C15 TaV₂ in Fd3̄m, no. 227 (-1% uniaxial strain along [110]) was studied in PET-OMat-S (machine-learned potential), where its min. optical phonon freq. at Γ (imag. as negative) equals 147.4 cm-1.
Within MACE-MPA-0 (machine-learned potential), rhombohedral BaLa₂HfO₆ in R3, no. 146 (remark: without LO-TO splitting) is found to have a maximum zone-center phonon frequency (no LO-TO splitting) of 565 cm-1.
Within PET-OMat-S (machine-learned potential), rhombohedral ZnSiN₂ in R3̄m, no. 166 is found to have a C44 of 24.28 GPa, a Hill-averaged Poisson ratio of 0.342, a longitudinal wave speed cL in a polycrystal of 7.530 km s⁻¹, a polycrystalline shear wave velocity of 3.694 km s⁻¹ and a ΘD (elastic) of 598.4 K.
tetragonal Ca₂Ag₂SeTeF₂ in P4mm, no. 99 was studied in DFT (r2SCAN), where its static k value equals 17.4.
Within DFT (r2SCAN), trigonal SnGe₅ in P3m1, no. 156 (at 3 GPa) is found to have a volume strain εV of -4.210 %.
orthorhombic Y₂AlSi₂ in Immm, no. 71 (+0.5% biaxial strain in the (001) plane) was studied in LDA (VWN), where its average DOS within approximately ±0.2 eV of the Fermi level equals 0.502 states/eV per atom.
cubic Ag₃SbO₄ in P4̄3n, no. 218 was studied in DFT (PBEsol), where its heat of formation equals -0.51 eV atom⁻¹.
Within DFT (r2SCAN), tetragonal ordered Sc₀.₂₅In₀.₂₅Al₀.₅N in P4̄m2, no. 115 (remark: without LO-TO splitting) is found to have a maximum zone-center phonon frequency (no LO-TO splitting) of 758 cm-1.
Within DFT-LDA, monoclinic TaNb₂Te₆H₃ in Cm, no. 8 is found to have a volume per atom of 19.0 Å³ per atom.
B3 BeTe (-1.5% uniaxial strain along [110]) was studied in PBEsol+D3(BJ)+SOC, where its computed minimum vertical band gap equals 3.107 eV. In experiments on unstrained BeTe (F-43m), the smallest direct gap is 4.1 eV (298 K).
tetragonal Ta₄Nb₄NiPd₃ in I4mm, no. 107 was studied in AM05, where its volume per atom equals 16.2 Å³ per atom.
cubic ZrNbMoIr in F4̄3m, no. 216 was studied in DFT (r2SCAN), where its intrinsic resistivity at 300 K equals 14.4 μΩ cm.